Simulation summary

[r²SCAN+rVV10] C18H12CuKN2O2 (space group P-1): mean Bader atomic volume of potassium = 19.9 Å3, mean Bader atomic volume of copper = 16.2 Å3, mean Bader atomic volume of carbon = 10.3 Å3, mean Bader atomic volume of oxygen = 15.7 Å3, mean Bader atomic volume of nitrogen = 12.8 Å3, mean Bader atomic volume of hydrogen = 6.8 Å3
[r²SCAN+rVV10] lithium thallium magnesium bromide (Li3Tl3MgBr8) (space group R-3m): mean Bader atomic volume of lithium = 4.0 Å3, mean Bader atomic volume of thallium = 31.3 Å3, mean Bader atomic volume of magnesium = 6.0 Å3, mean Bader atomic volume of bromine = 37.2 Å3
[r2SCAN] Na3AsF6 (space group P2_1/c): mean Bader atomic volume of sodium = 8.3 Å3, mean Bader atomic volume of arsenic = 10.8 Å3, mean Bader atomic volume of fluorine = 15.9 Å3
[r2SCAN] BaHg6 (space group Pnma): mean Bader atomic volume of barium = 28.1 Å3, mean Bader atomic volume of mercury = 27.7 Å3